Calculated properties

formula & space group & case & method & remark & E(ε) − E(0) [meV/atom] & mean in-plane stress (negative in compression) [GPa] \\
\hline
ordered Sn₀.₂Si₀.₈C & No. 156 & (0001) biaxial strain, ε∥ = +1.6%, ε⊥ = 0 & PBEsol & - & 9.013 & 7.745 \\
ordered Sn₀.₅Ge₀.₅S₀.₂₅Se₀.₇₅ & No. 6 & (001) biaxial strain, ε∥ = -3%, ε⊥ = 0 & rev-vdW-DF2 & - & 14.50 & -3.038 \\
InAl₂PAs₂ & No. 44 & under biaxial strain of -1.2% in the (010) plane & PBE & - & 3.014 & -1.651 \\
Sb₂WO₆ & No. 41 & under biaxial strain of +4.5% in the (010) plane & MACE-MPA-0 (machine-learned potential) & doubtful: it relaxed to a cell whose proportions differ from the given one's by over 8% & 14.10 & 0.226 \\